According to rev-vdW-DF2, a bilayer of WSiGeN4 (N-Si-N-W-N-Ge-N from the bottom) on MoSi2N4 in AbBcBbA BcCaCcB stacking (sites lettered from the bottom, anions in capitals, strained to a common lattice) (remark: not checked against measurements) has a valence band maximum relative to the vacuum above of -5.822 eV and a conduction band minimum relative to the vacuum above of -4.342 eV. According to PW6B95-D3(BJ)//ωB97X-D3(BJ), the gas-phase ligand metathesis Ta(N(CH$_{3}$)$_{2}$)5 + SiH$_{2}$Cl$_{2}$ ⟶ Ta(N(CH$_{3}$)$_{2}$)4Cl + SiH$_{2}$ClN(CH$_{3}$)$_{2}$ (remark: not checked against measurements) has a transition-state enthalpy at 298 K (relative to the separated reactants, singlet path, step 2 of 2) of -29.7 kJ/mol. According to HSE06 hybrid DFT, near-interface W_Zn plus H in an a-Al$_{2}$O$_{3}$/a-InGaZn$_{4}$O$_{7}$ stack (2.7 Å into the amorphous InGaZn4O7 from interface 1) (remark: one site in one model; not checked against measurements) has a binding energy (positive if bound) relative to a free H atom (charge +4 before and after) of 0.77 eV. According to LAK on r2SCAN+rVV10 geometries, I-substituted 2H-MoS$_{2}$ (P63/mmc, 6.25% of the S sublattice, 2.3×10²¹ dopants/cm³) (bulk layered crystal, periodic array of neutral dopants, at the undoped r2SCAN+rVV10 lattice, no spin-orbit coupling) (remark: the same calculation in HSE06 missed its lab check) has an optical effective mass along c (undoped host with as many electrons in rigid bands) of 1.21 m_e and an optical effective mass perpendicular to c (undoped host with as many electrons in rigid bands) of 0.729 m_e. At the r2SCAN meta-GGA level, polar orthorhombic (Pca21) HfO2 with Sr on 3.12% of the cation sites and compensating vacancies on 1.56% of the O sites ((001) film at +2% biaxial strain, one quasi-random Hf31SrO63 cell, uniform polarization reversal with oxygen crossing the cation planes, through Pbcm) (remark: not checked against measurements) shows a switching barrier of 183.4 meV per formula unit, an energy of the reversed state relative to the start, with the dopants left in place of 0.0 meV per formula unit and a spontaneous polarization (half the charge switched along c) of 71.2 μC/cm². According to RPBE//rev-vdW-DF2, HI* dissociation into H* and I* on CO-covered Mo(110) (CO coverage 12.5 nm⁻²) (1.12 nm² cell) (remark: not checked against measurements) has a reaction energy (each species adsorbed separately) of 0.35 eV. According to HSE06 hybrid DFT, a Nb atom occupying a Cd lattice site in hexagonal cadmium(II) selenide has an emission width at 300 K (electron capture at charge +2) of 0.30 eV. According to r2SCAN+rVV10, initially bare Si(100), with buckled dimers (p(2×2)), after adsorbing 10.2 I per nm² (1.18 nm² cell) (remark: a rebuilt layer, which a real surface needn't reach; from a provisional projection) has a mean ICOHP of the intact back bonds to Si before the modification (surface Si bonded to 1 I of the added atoms) of -5.75 eV and a mean ICOHP of the intact back bonds to Si after the modification (surface Si bonded to 1 I of the added atoms) of -5.28 eV. At the r2SCAN+rVV10 level, the reaction AsH3(g) → AsH2* + H* (dissociative adsorption) at two atoms of one trimer (bare As and bare As) on clean InAs(111)B-2×2 (1.92 nm² cell) shows a zero-point correction to the activation barrier (from the adsorbed state) of -0.07 eV, a zero-point correction to the transition-state energy (relative to the separated reactants) of -0.04 eV and a zero-point correction to the adsorption energy before reaction of 0.04 eV. At the harmonic transition-state theory on r2SCAN+rVV10//rev-vdW-DF2 level, the surface reaction AlCl4* → AlCl3* + Cl* over η2-CuAl(001) (Al/Cu termination, b < c < a setting) (remark: the same calculation in rev-vdW-DF2 missed its lab check on barriers) shows a log10 of the forward rate constant in s⁻¹ (200 °C) of 12.1, a log10 of the forward rate constant in s⁻¹ (300 °C) of 12.2, a log10 of the forward rate constant in s⁻¹ (400 °C) of 12.3 and a log10 of the backward rate constant in s⁻¹ (300 °C, per site at unit coverages) of 8.4. According to r2SCAN meta-GGA, the (210) zirconium(III) nitride surface (Fm$\bar{3}$m) (15.4 Å slab, with a stepped cut in a cell of 4.59 × 10.25 Å, for the N atom 1.89 Å below the outermost atom) (remark: r2SCAN probably overstates the clean faces' magnetism) has a Bader charge of -1.86 e, a shortest N-Zr distance of 2.093 Å and an atomic magnetic moment of 0.00 μB. At the HSE06 hybrid DFT level, an O vacancy defect next to a Nb atom occupying a Hf lattice site in monoclinic hafnium(IV) oxide (charge -1, spin 1, on the O site with 4 Hf at a mean 2.20 Å, about C1 symmetry, nucleus: O with 2 Hf at 2.00 to 2.07 Å and 1 Nb at 2.14 Å, 2.14 Å from the atom with the most spin) shows a net p spin on the atom (in its PAW sphere) of 0.015 electrons. At the TASK level, an N vacancy with 2 H atoms added near the interface between Al$_{2}$O$_{3}$ and GaN(0001) (6.2 Å into the GaN from interface 2, the N face, (000-1), of GaN against Al2O3) (remark: one site in one model; one charge is only metastable; the same calculation in HSE06 missed its lab check) shows a transition level above valence band of GaN (+2/+1) of -0.73 eV. At the HSE06 hybrid DFT level, a P atom occupying a N lattice site next to a Mg atom occupying a Ga lattice site in wurtzite gallium mononitride (charge 0, spin 1/2, about C3v symmetry, nucleus: P with 3 Ga at 2.23 Å and 1 Mg at 2.49 Å, part of the defect and with the most spin) (remark: the isotropic part lacks core polarization) shows an isotropic ³¹P hyperfine coupling a of 156 MHz and an axial ³¹P hyperfine coupling b (A∥ = a + 2b) of 216 MHz. According to HSE06 on r2SCAN geometries, GaAlAs2 (P-4m2) with Si on 6.25% of the As sites (1.4×10²¹ cm⁻³) (ordered alloy, periodic array of neutral dopants, at the undoped r2SCAN lattice, no spin-orbit coupling) (remark: this method missed its lab check) has a calculated change in the band gap (undoped host with as many holes in jellium) of -0.009 eV, a rise of the absorption edge (undoped host with as many holes in jellium) of 0.376 eV, an optical effective mass (undoped host with as many holes in jellium) of 0.494 m_e and a unscreened plasma energy (undoped host with as many holes in jellium) of 1.95 eV. At the ωB97X-D3(BJ) level, the gas-phase protolysis transition state [Ti(CH$_{3}$)Cl$_{3}$···HN(CH$_{3}$)$_{2}$]‡ leading to Ti(N(CH$_{3}$)$_{2}$)(CH$_{3}$)Cl$_{2}$ + HCl (singlet path) shows a H-Cl distance (forming bond) of 1.44 Å and a H-Cl Mayer bond order (forming bond) of 0.70. At the r2SCAN on HSE06 geometries level, antisite N on the O sublattice next to a F atom occupying an O lattice site in sinoite (disilicon dinitride oxide) (charge +1, spin 1/2, about Cs symmetry, nucleus: N with 2 Si at 1.70 Å, part of the defect and with the most spin) shows a quadrupole coupling eQVzz/h of ¹⁴N of 5.23 MHz and a net spin on the atom (in its Voronoi cell) of 0.799 electrons. According to r2SCAN+rVV10, Si2H6 adsorbed on a free monolayer of h-BN (coverage 0.74 per nm², intact) (remark: not checked against measurements) has an adsorption energy (negative if bound) of -0.28 eV. According to LDA on PBEsol geometries, randomly distributed Re_Cu substitutional defects in copper dialuminide (I4/mcm) (2.9 per 100 lattice sites, or 9% of the Cu sites) has a density of states at the Fermi level of 0.35 states/(eV atom). At the RPBE on rescaled r2SCAN geometries level, a free-standing 1.17 nm diameter [2-1-10] nanowire of VSi2 (P6222) (39 atoms per repeat, as V13Si26, 300 K, current along the wire) (remark: not checked against measurements; partly reconstructed from the ideal cut) shows a ballistic conductance (Fermi level shifted by -0.2 eV) of 4.51 G₀, a ballistic conductance (Fermi level shifted by -0.1 eV) of 4.02 G₀, a ballistic conductance (Fermi level shifted by +0.1 eV) of 3.39 G₀ and a ballistic conductance (Fermi level shifted by +0.2 eV) of 3.78 G₀. At the PBEsol ΔSCF on HSE06 geometries level, an N atom (bonded to 1 Si at 1.78 Å and 3 Ga at 2.00 to 2.01 Å; bonded to the added Si; 1.5 Å into the GaN from the interface at the Ga face (0001) of GaN) at a Ga dangling bond (backed by three N) with Si in place of the Ga (charge +1; spin moment 1 μB; 1.0 Å into the GaN from the interface at the Ga face (0001) of GaN) in a stack of Al2SiO5 on GaN(0001) (remark: atoms' shifts narrowly missed their lab check; one small model of the interface) shows an initial-state part of the N 1s shift (relative to the mean line inside the GaN without the defect) of 0.81 eV and a final-state (screening) part of the N 1s shift (relative to the mean line inside the GaN without the defect) of 0.08 eV. At the r2SCAN meta-GGA level, W_Sc substitutional defect at the coincidence-site interface of Al$_{3}$Sc(111) and TiN(111), the latter N-terminated (one solute atom per 0.87 nm², matched at 1:4 surface cells, rotated by 0°, TiN strained by -3.4% and -3.4%) (remark: not checked against measurements; an idealized interface, with no sites tried inside the TiN) shows a segregation energy from a substitutional site in bulk Al3Sc (negative if bound) (most stable site) of -0.37 eV. At the DD-RSH-CAM level, a P atom occupying a Se lattice site in ordered Mg$_{0.5}$Zn$_{0.5}$Se (P$\bar{4}$m2) (an ordered alloy) (remark: this method missed its lab check on levels) shows a zero phonon line (electron capture at charge 0) of 2.32 eV, a relaxation energy (electron capture at charge 0) of 0.58 eV, a mean phonon energy (electron capture at charge 0) of 33 meV, a lower bound on the Huang Rhys factor (electron capture at charge 0) of 17.3, a classical barrier to nonradiative capture (electron capture at charge 0) of 1.32 eV and an emission peak if radiative (electron capture at charge 0) of 1.74 eV. According to rev-vdW-DF2, WO$_{2}$Cl$_{2}$ adsorbed on the O-precovered (12.9 nm⁻²), Si-terminated (112) surface of tetragonal WSi$_{2}$ (1.24 nm² cell) (remark: this method missed its lab check on clean surfaces; the surface itself rearranges; an adsorbed state may be short-lived; it may split as it lands; may include a further rebuilding of the surface) has an adsorption energy (negative if bound) of -1.06 eV. At the PBEsol with spin-orbit coupling level, an α-In$_{2}$Se$_{3}$-type monolayer of In$_{2}$S$_{2}$Se (S-In-S-In-Se from the bottom) (the polar form is the one with its fourfold metal below, in the reversed form with its fourfold metal above, on the polar form's lattice) (remark: not checked against measurements) shows a valence band maximum relative to the vacuum above (at 0.38 of the way from Γ to M) of -5.441 eV and a conduction band minimum relative to the vacuum above (at Γ) of -4.014 eV. At the HSE06 on r2SCAN geometries level, a Ga atom (with a share of the trapped electrons; neighbours O at 1.81, 1.85 and 2.02 Å; nearest metal Ga at 2.40 Å; 1.7 Å from the defect) at an O vacancy with one H 2.3 Å away (charge -1; as H on metal; the missing O was bonded to 3 Ga; the metals nearest to the vacant site are Ga at 1.0 Å, Ga at 1.7 Å, Ga at 3.0 Å, Ga at 3.5 Å and Ga at 3.6 Å) in non-crystalline Ga$_{2}$O$_{3}$ (remark: such values missed their lab check; a learned potential made the glass; metals trap two of the electrons; includes a lasting rearrangement of the glass) shows a quadrupole coupling C_Q of ⁷¹Ga of 41.5 MHz and a field-gradient asymmetry η of 0.26. According to DD-PBE0 on HSE06 geometries, As on Si's site next to Cl on C's site in 4H-SiC (P63mc) (4H polytype, charge +1, spin 1/2, on the hexagonal site of C and the hexagonal site of Si, about Cs symmetry, nucleus: Si with 3 C at 1.83 Å and 1 Cl at 2.45 Å, with the most spin) has a net spin on the atom (in its Voronoi cell) of 0.284 electrons. At the HSE06 hybrid DFT level, interstitial Pd in quartz-type germanium(IV) oxide (with the pure elements as reservoirs) (remark: a lower state may be missing; a hybrid suits this metal reservoir poorly; not checked against measurements) shows a formation energy with Fermi level in mid gap of 1.49 eV, a most stable charge with Fermi level in mid gap of 1 e, a formation energy with Fermi level at valence band top (charge +3) of -3.52 eV, a formation energy with Fermi level at valence band top (charge +2) of -2.80 eV, a formation energy with Fermi level at valence band top (charge +1) of -1.30 eV and a formation energy with Fermi level at valence band top (charge 0) of 2.92 eV. According to rev-vdW-DF2 on r2SCAN+rVV10 geometries, the reaction As-Se + HCl → As-Cl + H-Se of one molecule with one As-Se bond in amorphous As2Se3 (at one 2.43 Å bond picked for a low transition state and for a low product, with the attacked As bonded to 3 Se, and the leaving Se to 2 As at an angle of 88° to the bond) (remark: barely checked against measurements; a learned potential made the glass; probably about 0.2 eV too low, to judge by coupled cluster on molecules; the highest of 2 saddles; a higher saddle may lie on the way) has a transition-state energy (relative to the free gas and the empty glass) of 0.24 eV and an activation barrier (from the molecule's lowest state beside the bond) of 0.36 eV. According to DFT (PBEsol), the band of the O-H stretch of weakly hydrogen-bonded OH bonded to Si (the lower in wavenumber of 2 such; 2 modes per cell) at the reacting site before the step O-H* + SiMe3(NMe2) → O-SiMe3* + HNMe2 on α-cristobalite SiO2(101) with 4.9 single silanols per nm² (1.6 nm² cell) has a mean length of the stretching bonds of 0.985 Å. At the PBEsol on rescaled r2SCAN geometries level, a substrate-free layer, 1.09 nm thick, parallel to the (112) plane of niobium monophosphide (I4$_{1}$md) (10 atomic layers, unlike faces with the top one Nb-terminated, with 3.4 N atoms/nm² adsorbed in an ordered layer on the top face) (remark: this method missed its lab check on elements' work functions) shows a work function (mean of the top and bottom faces) of 4.56 eV. At the r2SCAN+rVV10//rev-vdW-DF2 level, the reaction Al(N(CH3)2)(CH3O)* → Al(N(CH3)2)* + CH3O* on Al-terminated D023-ZrAl3(110) (remark: this method puts whole depositions too far uphill) shows a reaction energy (each species adsorbed separately) of 0.08 eV.